Q: What does LAK on r²SCAN geometries give for a Ga atom (neighbours O at 1.78, 1.85 and 1.89 Å; nearest metal Ga at 3.00 Å; 1.9 Å from the defect) with the most spin in its sphere at an O vacancy (charge +1; the missing O was bonded to 1 In, 1 Ga and 2 Zn; nearest metals Ga at 1.9 Å, Zn at 2.2 Å, Zn at 2.3 Å, In at 2.5 Å and Zn at 3.3 Å) in amorphous InGaZnO4 (remark: a learned potential made the glass; it may ionize in a larger cell; this form is never the stable one in HSE06)?
A: The s-projected atomic spin population (PAW sphere) is 0.087 electrons, the p-orbital spin population in the atom's PAW sphere is 0.091 electrons and the local d spin magnetization in the PAW sphere is 0.007 electrons.